ScNi₆In₆ intermetallic (Immm)
functional: DFT (r2SCAN)
Sc 3d partial density of states at the Fermi level per eV per Sc atom: 0.99
Ni 3d partial density of states at the Fermi level per eV per Ni atom: 0.58
In 5s partial density of states at the Fermi level per eV per In atom: 0.036
In 5p partial density of states at the Fermi level per eV per In atom: 0.33

Y₃ScSb₄ (yttrium scandium antimonide) (Cmmm)
functional: r2SCAN+rVV10
Y 4d partial density of states at the Fermi level per eV per Y atom: 0.15
Sc 3d partial density of states at the Fermi level per eV per Sc atom: 0.17
Sb 5s partial density of states at the Fermi level per eV per Sb atom: 0.00
Sb 5p partial density of states at the Fermi level per eV per Sb atom: 0.086

Rh₂HfAl intermetallic (P4/mmm)
functional: DFT (r2SCAN)
Rh 4d partial density of states at the Fermi level per eV per Rh atom: 0.40
Hf 5d partial density of states at the Fermi level per eV per Hf atom: 0.35
Al 3p partial density of states at the Fermi level per eV per Al atom: 0.20

CePt₂Ge₂ (cerium platinum germanide) (P4/nmm)
functional: DFT (r2SCAN)
Ce 5d partial density of states at the Fermi level per eV per Ce atom: 0.61
Ce 4f partial density of states at the Fermi level per eV per Ce atom: 0.72
Pt 5d partial density of states at the Fermi level per eV per Pt atom: 0.33
Ge 4s partial density of states at the Fermi level per eV per Ge atom: 0.056
Ge 4p partial density of states at the Fermi level per eV per Ge atom: 0.35

Sr₃Al₂Ge₃ (strontium aluminum germanide) (Cmcm)
functional: DFT (r2SCAN)
Sr 4d partial density of states at the Fermi level per eV per Sr atom: 0.086
Al 3p partial density of states at the Fermi level per eV per Al atom: 0.030
Ge 4s partial density of states at the Fermi level per eV per Ge atom: 0.005
Ge 4p partial density of states at the Fermi level per eV per Ge atom: 0.095

Mg₄Pd₃ intermetallic (R3̄)
functional: DFT (r2SCAN)
Pd 4d partial density of states at the Fermi level per eV per Pd atom: 0.14

Mn₃Au₁₁ intermetallic (C2/m)
functional: DFT (r2SCAN)
Mn 3d partial density of states at the Fermi level per eV per Mn atom: 0.27
Au 5d partial density of states at the Fermi level per eV per Au atom: 0.065

Sr3Ir4In4 (I-43m)
functional: DFT (r2SCAN)
Sr 4d partial density of states at the Fermi level per eV per Sr atom: 0.35
Ir 5d partial density of states at the Fermi level per eV per Ir atom: 0.78
In 5s partial density of states at the Fermi level per eV per In atom: 0.081
In 5p partial density of states at the Fermi level per eV per In atom: 0.43

Gd7O12 (R-3)
functional: DFT (r2SCAN)
Gd 5d partial density of states at the Fermi level per eV per Gd atom: 0.043
Gd 4f partial density of states at the Fermi level per eV per Gd atom: 0.14
O 2p partial density of states at the Fermi level per eV per O atom: 0.66

SrRhGa4Ge2 (P4/mmm)
functional: DFT (r2SCAN)
Sr 4d partial density of states at the Fermi level per eV per Sr atom: 0.13
Rh 4d partial density of states at the Fermi level per eV per Rh atom: 0.17
Ga 4s partial density of states at the Fermi level per eV per Ga atom: 0.075
Ga 4p partial density of states at the Fermi level per eV per Ga atom: 0.18
Ge 4s partial density of states at the Fermi level per eV per Ge atom: 0.025
Ge 4p partial density of states at the Fermi level per eV per Ge atom: 0.19

Sr2Ca2Pd3 (C2/m)
functional: DFT (r2SCAN)
Sr 4d partial density of states at the Fermi level per eV per Sr atom: 0.38
Ca 3d partial density of states at the Fermi level per eV per Ca atom: 0.29
Pd 4d partial density of states at the Fermi level per eV per Pd atom: 0.079

Tl₂U₃OsO₁₂ (thallium uranium osmium oxide) (Cm)
functional: DFT (r2SCAN)
Tl 6s partial density of states at the Fermi level per eV per Tl atom: 0.004
Tl 6p partial density of states at the Fermi level per eV per Tl atom: 0.008
U 6d partial density of states at the Fermi level per eV per U atom: 0.004
U 5f partial density of states at the Fermi level per eV per U atom: 3.09
Os 5d partial density of states at the Fermi level per eV per Os atom: 0.021
O 2p partial density of states at the Fermi level per eV per O atom: 0.003

PdGa4Al (I4/mcm)
functional: DFT (r2SCAN)
Pd 4d partial density of states at the Fermi level per eV per Pd atom: 0.070
Ga 4s partial density of states at the Fermi level per eV per Ga atom: 0.052
Ga 4p partial density of states at the Fermi level per eV per Ga atom: 0.13
Al 3p partial density of states at the Fermi level per eV per Al atom: 0.094

BaIrO3 (P63/mmc)
functional: DFT (r2SCAN)
Ba 5d partial density of states at the Fermi level per eV per Ba atom: 0.050
Ir 5d partial density of states at the Fermi level per eV per Ir atom: 1.17
O 2p partial density of states at the Fermi level per eV per O atom: 0.37

Sc₃Rh₂Pd intermetallic (P4/mmm)
functional: DFT (r2SCAN)
Sc 3d partial density of states at the Fermi level per eV per Sc atom: 0.36
Rh 4d partial density of states at the Fermi level per eV per Rh atom: 0.27
Pd 4d partial density of states at the Fermi level per eV per Pd atom: 0.17

Sr₃Ce₂UP₆ (strontium cerium uranium phosphide) (C2/m)
functional: r2SCAN+rVV10
Sr 4d partial density of states at the Fermi level per eV per Sr atom: 0.024
Ce 5d partial density of states at the Fermi level per eV per Ce atom: 0.019
Ce 4f partial density of states at the Fermi level per eV per Ce atom: 5.18
U 6d partial density of states at the Fermi level per eV per U atom: 0.015
U 5f partial density of states at the Fermi level per eV per U atom: 0.055
P 3p partial density of states at the Fermi level per eV per P atom: 0.010